compound  space group  system  theory  result
Tl2PdF3Br  Amm2, No. 38  -  WC  E_form -1.4 eV/atom
Y4CNS2  P2/m, No. 10  +1.6% isotropic strain within the (001) plane  DFT-r2SCAN  theoretical band gap 0.0 eV
LaAlTiO5  C2/c, No. 15  -1.5% isotropic strain within the (001) plane  DFT-HSE06  mean atomic volume 12 Å^3/atom
Na2Li2HfS2O2  C2/m, No. 12  -  TASK  electron band mass 1.62 m_0